First-principles data

formula; space group; case; method; remark; result
PtPd₂Ni₅Si₈; Pm, No. 6; -; RPBE; -; density of states within about 0.4 eV of the Fermi energy 0.275 states/eV per atom
Zr₃Al₃C₅; P6₃/mmc, No. 194; (10-10)-plane biaxial strain: -3%; PBEsol; -; "density of states within about 0.4 eV of the Fermi energy 0.096 states/eV per atom; total energy per atom referenced to zero strain 32.59 meV per atom; mean in-plane normal stress in the tension-positive convention -14.83 GPa"
HfZrNbN₃; P-3m1, No. 164; P-3m1 site ordering, fraction of unlike pairs = 33%; PBE; -; "density of states within about 0.4 eV of the Fermi energy 0.357 states/eV per atom; relative energy vs. P3m1 ordering -3.159 meV per atom"
Hf3NbO8; P-4m2; -; r2SCAN; doubtful; density of states within about 0.4 eV of the Fermi energy 0.259 states/eV per atom
Ru₇B₃; P6₃mc, No. 186; (10-10)-plane biaxial strain: +2%; WC; -; density of states within about 0.4 eV of the Fermi energy 0.916 states/eV per atom
WS₃; P6/mmm, No. 191; -; PBE+D3(BJ); -; density of states within about 0.4 eV of the Fermi energy 0.533 states/eV per atom
Hf₃ReS₄Se₄; P3m1, No. 156; under an applied pressure of 4 GPa; LDA; -; "density of states within about 0.4 eV of the Fermi energy 0.363 states/eV per atom; largest on-site spin moment 0.000 Bohr magnetons"
FeGeSi; Ima2; spins alternating (110) planes; PBE; doubtful; density of states within about 0.4 eV of the Fermi energy 0.803 states/eV per atom
W₂Mo₂Ge₃Si₅; Pm, No. 6; +3% strain along [010], no Poisson relaxation; LDA; doubtful: the average over energy may be far from the value at the Fermi level itself, and can even change the other way; density of states within about 0.4 eV of the Fermi energy 0.177 states/eV per atom
As8Te9; R-3m; -0.5% biaxial strain in the (0001) plane; PBE+D4; -; density of states within about 0.4 eV of the Fermi energy 0.182 states/eV per atom
Cd2NiH4; Cmmm; on the lattice of Mg2NiH4; PBE; -; density of states within about 0.4 eV of the Fermi energy 0.114 states/eV per atom
VTa2NbO8; Cmmm; -2% biaxial strain in the (010) plane; PBEsol; -; "density of states within about 0.4 eV of the Fermi energy 0.458 states/eV per atom; spin polarization near the Fermi level 24.10 %; largest on-site spin moment 1.910 Bohr magnetons; mean in-plane normal stress in the tension-positive convention -11.86 GPa"
CoPtPdMn; Pmmm, No. 47; -2.4% [010] uniaxial strain; r2SCAN; -; "density of states within about 0.4 eV of the Fermi energy 0.619 states/eV per atom; largest on-site spin moment 3.945 Bohr magnetons"
Mn₃PtN; P-4m2, No. 115; under biaxial strain of -3.6% in the (001) plane, other dimensions fixed; LDA; -; "density of states within about 0.4 eV of the Fermi energy 1.032 states/eV per atom; largest on-site spin moment 2.059 Bohr magnetons"
Pt₂GeSi; P2₁/c, No. 14; -; LDA; -; density of states within about 0.4 eV of the Fermi energy 0.286 states/eV per atom
HfNb5N6; P-6m2; +1.2% uniaxial strain along [11-20]; LDA; -; density of states within about 0.4 eV of the Fermi energy 0.249 states/eV per atom